First-principles data

Q: What does r2SCAN+rVV10 give for Ca2Sr2As2O [I4/mmm]?
A: The rms vibrational amplitude of strontium along a single axis at T = 0 K is 0.044 Å, the rms vibrational amplitude of calcium along a single axis at T = 0 K is 0.050 Å, the rms vibrational amplitude of arsenic along a single axis at T = 0 K is 0.043 Å and the rms vibrational amplitude of oxygen along a single axis at T = 0 K is 0.060 Å.

Q: What does r2SCAN give for Ru3Al2B2 [Cmmm]?
A: The ħω_max is 100 meV.

Q: What does r2SCAN+rVV10 give for Ba6SbP3 [P21/m]?
A: The RMS atomic displacement (Ba, a axis, 298 K) is 0.130 Å, the rms displacement u_rms of Ba along [010] at T = 298 K is 0.126 Å, the rms displacement of Ba along c at 298 K is 0.125 Å, the RMS atomic displacement (Sb, a axis, 298 K) is 0.126 Å, the rms displacement u_rms of Sb along [010] at T = 298 K is 0.113 Å and the rms displacement of Sb along c at 298 K is 0.124 Å.

Q: What does r2SCAN give for zinc carbonate [Pnma] (temperature: 600 K)?
A: The a-axis lattice thermal conductivity is 1.8 W/m-K, the κph ∥ b is 1.9 W/m-K and the phonon thermal conductivity parallel to c is 1.9 W/m-K.

Q: What does r2SCAN give for orthorhombic OsB2 [Pmmn]?
A: The average on-site force constant of Os is 370 N/m and the average on-site force constant of B is 257 N/m.

Task: estimate the r2SCAN result for ErS2 [P2_1/c].
Answer: average ħω_LO 30 meV

Q: What does r2SCAN+U give for Cr2NiGeO6 [R3]?
A: The gravimetric heat capacity at constant volume (298 K) is 0.536 J/(g K).

Q: What does r2SCAN give for Y4C7 [P2_1/c] (temperature: 600 K)?
A: The frequency at 50% cumulative lattice thermal conductivity is 65 cm-1 and the frequency at 90% cumulative lattice thermal conductivity is 155 cm-1.